RPBE run on hcp Co (P6₃/mmc), Fᵢ, in the lowest form on its migration path finished: local moment on the solute = 0.1 μB, change in the total moment from the defect = 0.6 μB
r2SCAN meta-GGA run on fcc Ir (Fm-3m), Cr on Ir's site next to a vacancy of Ir, in the lowest form on its migration path finished: local moment on the solute = 2.2 μB, change in the total moment from the defect = 0.8 μB